Calculated properties

When MoOCl4 adsorbed on a full inhibitor layer of butylphosphonic acid (bound by BuPO3H2 + OH* → PC4H10O3* + H2O; 3.4 per nm²) on amorphous SiO2 with 4.1 OH per nm² (1.45 nm² cell) is calculated with transition-state theory on HSE06-D3(BJ)//r²SCAN+rVV10 (remark: not checked against measurements; one patch of a glass that a learned potential made; the slab has a lower form; with estimated vibrations), the molecular desorption activation energy from the local Arrhenius slope at 400 °C is 0.70 eV, the log10 of the molecular desorption rate constant in s⁻¹ at 250 °C is 9.8, the log10 of the molecular desorption rate constant in s⁻¹ at 400 °C is 11.3 and the log10 of the molecular desorption rate constant in s⁻¹ at 550 °C is 12.3.